Within r2SCAN+rVV10, 1,3-diisopropylimidazol-2-ylidene adsorbed on clean copper (111) surface (1.48 nm² supercell) is found to have a shortest adsorbate–surface C–Cu distance (C of the adsorbate, Cu of the surface) of 2.00 Å and a net Bader charge of the adsorbed molecule of 0.12 e.